DFT (r2SCAN) gives the N_Ge–N_Ge pair in Ge (defect charge 0, lattice constants taken from experiment) a Ge Bader charge averaged over 6 atoms located 2.9 Å from the center of the defect of 0.51 e, a Ge Bader charge averaged over 2 atoms located 4.0 Å from the center of the defect of -0.01 e and a Ge Bader charge averaged over 6 atoms located 5.1 Å from the center of the defect of -0.02 e.